DFT results

crystal & space group & system & functional & electron work function [eV] \\
\hline
monoclinic CoNiGeSi & P2$_{1}$/m & (0 1 0) surface plane, 9.8 Å film & PBEsol & 4.67 \\
tetragonal RuFe$_{2}$Ni & P4/mmm & (1 1 0) surface plane, 6.3 Å film & PBEsol & 5.07 \\